MgV<sub>2</sub>O<sub>4</sub> (P1)
functional: r2SCAN+U
effective density of states in the valence band at 300 K: 6.5e+20 cm⁻³
energy offset ΔE to the next same-spin valence band: 0.01 eV
energy spacing ΔE between the α- and β-spin valence-band tops: 0.10 eV

Ba<sub>3</sub>As<sub>2</sub>P<sub>4</sub>O<sub>16</sub> (C2/c)
functional: DFT (r2SCAN)
effective mass m<sub>n</sub>* for electrons 2° away from the c axis: 3.3 m0

Pd<sub>5</sub>Zn<sub>2</sub> (C2/c)
functional: DFT (r2SCAN)
real part of the dielectric function at 633 nm: -8.4
ε″(633 nm): 20

Rb<sub>2</sub>Yb<sub>2</sub>SbAs (P4mm)
functional: r2SCAN+rVV10
average net Bader charge per Rb atom: 0.71 e
average net Bader charge per Yb atom: 1.27 e
average net Bader charge per Sb atom: -1.96 e
average net Bader charge per As atom: -2.00 e

Ti<sub>2</sub>IrGa (Cmmm), 193Ir Mössbauer spectrum
functional: DFT (r2SCAN)
Ir isomer shift δ (vs. Ir metal): 1.25 mm/s

LaSnGe<sub>2</sub> (P4/mmm)
functional: DFT (r2SCAN)
G: 35.4 GPa
modulus of elasticity: 90.4 GPa
Poisson's ratio ν: 0.28
mass per unit volume: 7.03 g/cm3
bulk modulus under hydrostatic loading: 67.3 GPa
universal elastic anisotropy index: 0.31

GdBiO<sub>2</sub>I<sub>2</sub> (P4mm)
functional: r2SCAN+rVV10
energy offset ΔE to the next same-spin valence band: 0.00 eV

Sc3IrZn (Cmcm)
functional: DFT (r2SCAN)
electronic DOS at the Fermi energy: 0.45 per eV per atom